DFT (r2SCAN) run on CuHf₂NaSe₅ (No. 63) finished: magnetic moment = 0.00 μB per atom
r2SCAN+rVV10 run on BiSbTe (Pnma), neutral Te vacancy, Te-rich finished: formation energy = 1.50 eV
DFT (r2SCAN) run on Be2Ge2SbP3 (C2) finished: shear modulus = 61 GPa, Young's modulus = 147 GPa
DFT (r2SCAN) run on Li₂N₅Ta₃ (No. 12) finished: volume = 9.9 Å³ per atom
r2SCAN+U+rVV10 run on Cl₃CsMn (No. 166) finished: magnetic moment = 0.00 μB per atom
DFT (r2SCAN) run on ScAu4 (I4/m) finished: magnetic moment = 0.00 μB per atom
r2SCANh run on SnS2 (Fd-3m) finished: calculated band gap = 2.13 eV; vs experiment: SnS2 (P-3m1): band gap = 2.2 eV (n-type)
DFT (r2SCAN) run on SrTi7Ta8C16 (P-1) finished: magnetic moment = 0.00 μB per atom
hybrid DFT (HSE06) run on Br₃GdI₃K₃ (No. 146) finished: calculated band gap = 4.66 eV
r2SCAN+rVV10 run on InPd₂Se₃ (No. 164), (0001) face finished: surface energy = 0.45 J/m²
DFT (r2SCAN) run on C₅Ti₄W (No. 12) finished: mean surface energy of the equilibrium shape = 1.606 J/m², flatness of the equilibrium shape = 1, elongation of the equilibrium shape = 1.02, sphericity of the equilibrium shape = 0.81, formation energy of a 5 nm particle = -0.678 eV per atom
DFT (r2SCAN) run on GeMoO2 (P-1), no spin finished: volume = 12.3 Å³ per atom